DFT results

Formula & System & Functional & Remark & a_iso(⁶⁷Zn) [MHz] & Axial component (A∥ − A_iso)/2 of the ⁶⁷Zn hyperfine tensor [MHz] \\
\hline
wurtzite zinc monoxide & rhodium at the zinc position (Rh_{Zn}), charge +1, spin 1, about C3v symmetry, nucleus: Zn with 4 O at 1.94 to 2.01 Å, 2.99 Å from the atom with the most spin, mean of 3 alike & r2SCAN on HSE06 geometries & the isotropic part lacks core polarization & -2.35 & 0.12 \\